Simulation summary

Q: What does r2SCAN give for CaMg6Ga in Amm2, #38?
A: The reflectance (450 nm) is 81 %, the reflectance (550 nm) is 84 %, the reflectance (633 nm) is 84 % and the reflectance (650 nm) is 84 %.

Task: estimate the r2SCAN result for Mg2Ag8Au in C2/m, #12.
Answer: reflectance (450 nm) 62 %, reflectance (550 nm) 88 %, reflectance (633 nm) 92 % and reflectance (650 nm) 92 %

Task: estimate the r2SCAN result for LaIr2Al10 in Cmcm, #63.
Answer: reflectance (450 nm) 59 %, reflectance (550 nm) 62 %, reflectance (633 nm) 59 % and reflectance (650 nm) 59 %

Task: estimate the r2SCAN result for YVFe4 in F-43m, #216.
Answer: reflectance (450 nm) 56 %, reflectance (550 nm) 62 %, reflectance (633 nm) 65 % and reflectance (650 nm) 64 %